Calculated properties

GGA-PBEsol run on (110)-oriented TaW surface [Fd-3m], 6.8 Å thick film finished: E_surf = 3.17 J/m^2
DFT-LDA run on (010)-oriented Au3Ge2 surface [P-1], 10.5 Å thick film (remark: doubtful: it includes the strain energy of another functional's geometry) finished: E_surf = 0.92 J/m^2
GGA-PBEsol run on (11-20)-oriented Er2O2Se surface [P-3m1], 3.7 Å thick film finished: E_surf = 0.88 J/m^2
GGA-PBEsol run on Mo6Ag [Fmmm], (010) surface, 4.4 Å film finished: E_surf = 2.54 J/m^2
SevenNet-l3i5 (machine-learned potential) run on TaNb4CN4 [I4mm], (110) surface, 4.4 Å film finished: E_surf = 1.14 J/m^2
r2SCAN meta-GGA run on (100)-oriented WRuO4 surface [Cmmm], 6.8 Å thick film finished: E_surf = 1.43 J/m^2
PET-OMat-S (machine-learned potential) run on Rb2AgRhCl6 [Fm-3m], (110) surface, 7.0 Å film finished: E_surf = 0.20 J/m^2
DFT-LDA run on (010)-oriented Au3In2Bi surface [Cmcm], 7.7 Å thick film (remark: doubtful: it includes the strain energy of another functional's geometry) finished: E_surf = 0.93 J/m^2
r2SCAN+SOC run on (100)-oriented V8Ir surface [I4/mmm], 13.3 Å thick film (remark: doubtful: it includes the strain energy of another functional's geometry) finished: E_surf = 3.13 J/m^2
GGA-PBEsol run on CuIn [I4/m], (100) surface, 4.7 Å film finished: E_surf = 0.92 J/m^2
r2SCAN+SOC run on (10-11)-oriented SrO surface [P63/mmc], 9.0 Å thick film (remark: doubtful: it includes the strain energy of another functional's geometry) finished: E_surf = 1.06 J/m^2
EAM (force field) run on (100)-oriented TaW4Mo4 surface [I4/mmm], 18.9 Å thick film finished: E_surf = 2.55 J/m^2
GGA-PBEsol run on (0001)-oriented Ti4Al3 surface [P63/m], 9.0 Å thick film finished: E_surf = 1.92 J/m^2
r2SCAN+D3(BJ) run on (11-20)-oriented In4AlP4Sb surface [Cm], 6.3 Å thick film (remark: doubtful: it includes the strain energy of another functional's geometry) finished: E_surf = 0.76 J/m^2
r2SCAN meta-GGA run on (001)-oriented LiLaGe2 surface [Pnma], 21.5 Å thick film finished: E_surf = 1.04 J/m^2
HSE06 hybrid DFT run on (001)-oriented YNiAu surface [P21/c], 10.3 Å thick film (remark: doubtful: it includes the strain energy of another functional's geometry) finished: E_surf = 1.40 J/m^2
GGA-PBEsol run on (101)-oriented TiNi3Zn2 surface [P4/mmm], 10.5 Å thick film finished: E_surf = 2.21 J/m^2
HSE06 hybrid DFT run on Au5Cu [P4/mmm], (110) surface, 8.1 Å film (remark: doubtful: it includes the strain energy of another functional's geometry) finished: E_surf = 1.01 J/m^2
EAM (force field) run on Zr2Al3 [P4/m], (110) surface, 4.7 Å film finished: E_surf = 1.37 J/m^2
vdW-DF3-opt1 run on (100)-oriented Cu2SiSe3 surface [Cmc21], 5.7 Å thick film (remark: doubtful: it includes the strain energy of another functional's geometry) finished: E_surf = 0.35 J/m^2
MEAM (force field) run on (001)-oriented MoPd12 surface [Im-3], 11.0 Å thick film finished: E_surf = 1.44 J/m^2
r2SCAN meta-GGA run on (100)-oriented BaAlSiF surface [P4/nmm], 12.6 Å thick film finished: E_surf = 0.74 J/m^2
HSE06 hybrid DFT run on (10-10)-oriented V3W3Ge2 surface [R32], 3.9 Å thick film (remark: doubtful: it includes the strain energy of another functional's geometry) finished: E_surf = 2.66 J/m^2
HSE06 hybrid DFT run on (010)-oriented Rh2AsBi surface [P21/c], 9.8 Å thick film (remark: doubtful: it includes the strain energy of another functional's geometry) finished: E_surf = 0.84 J/m^2
HSE06 hybrid DFT run on KAg2 [P63/mmc], (10-10) surface, 9.9 Å film (remark: doubtful: it includes the strain energy of another functional's geometry) finished: E_surf = 0.24 J/m^2
GAM run on (100)-oriented TlNi3O6 surface [C2/m], 9.4 Å thick film (remark: doubtful: it includes the strain energy of another functional's geometry) finished: E_surf = 0.49 J/m^2
GGA-PBEsol run on (100)-oriented AlAsO4 surface [Cmmm], 9.0 Å thick film finished: E_surf = 2.31 J/m^2
MACE-MPA-0 (machine-learned potential) run on (11-20)-oriented SrTa2O6 surface [P-31m], 7.9 Å thick film finished: E_surf = 0.89 J/m^2
HSE12s run on Ta5W4Al [P4/mmm], (110) surface, 9.2 Å film (remark: doubtful: it includes the strain energy of another functional's geometry) finished: E_surf = 3.00 J/m^2
HISS run on (11-20)-oriented Al surface [R-3m], 11.4 Å thick film (remark: doubtful: it includes the strain energy of another functional's geometry) finished: E_surf = 1.05 J/m^2 [expt.: Al (phase not stated): mean surface energy 1.08 J/m² (at melting point)]
GGA-PBEsol run on (010)-oriented TaWMo2 surface [Immm], 9.0 Å thick film finished: E_surf = 3.16 J/m^2
HSE06 hybrid DFT run on Nb2Rh2InSb [I-42d], (110) surface, 8.7 Å film (remark: doubtful: it includes the strain energy of another functional's geometry) finished: E_surf = 2.06 J/m^2